Computed values

[DFT (PBEsol)] GeInLa₂ [Fm3̄m]: DOS near EF (about ±0.2 eV) = 0.834 states/eV per atom, average band velocity magnitude at EF = 4.085 10⁵ m/s, ħω_p (directional average) = 4.236 eV, direction-averaged ρλ = 15.62 10⁻¹⁶ Ω m²